DFT results

According to WC, the monoclinic InGa3As3Sb (010) surface in Cm, #8 (8.3-Å-thick slab) has a calculated band-gap energy of 0.9 eV. At the HSE06@PBE level, rhombohedral Na2TaNbO6 in R3, #146 shows a calculated band-gap energy of 4.6 eV.